Simulation summary

crystal; space group; case; method; remark; result
Rb2PdN2O4Cl2; Cmce; (001) surface, 11.6 Å film; r2SCAN+SOC; -; electron affinity χ 3.87 eV
monoclinic Pd1 Pt1 S4; P21/c, no. 14; neutral Pt-on-Pd antisite (PtPd), supercell size: 24 atoms, reference: pure elements; SCAN+rVV10; doubtful: it includes the strain energy of another functional's geometry; defect formation energy -0.11 eV